## tetragonal Pt4Cu3Ge (No. 139)
DFT (r2SCAN) results
formation energy: -0.3 eV atom⁻¹

## tetragonal Ti2Pt2Zn (No. 127)
DFT (r2SCAN) results
Ti 3d partial density of states at the Fermi level per eV per Ti atom: 0.64
Pt 5d partial density of states at the Fermi level per eV per Pt atom: 0.16
Zn 3d partial density of states at the Fermi level per eV per Zn atom: 0.007